Simulation summary

compound & system & method & remark & ⁶⁷Zn NMR quadrupolar coupling parameter C_Q [MHz] \\
\hline
amorphous InGaZnO4 & Zn atom (bonded to 4 O; 3.27 Å from the defect) at an O vacancy holding two H (charge 0; as two H on metals; the missing O was bonded to 2 Ga and 1 Zn; nearest metals Ga at 1.9 Å, Zn at 2.1 Å, Ga at 2.5 Å, Ga at 3.1 Å and Zn at 3.4 Å) & HSE06 on r²SCAN geometries & such values missed their lab check; a learned potential made the glass & 25.7 \\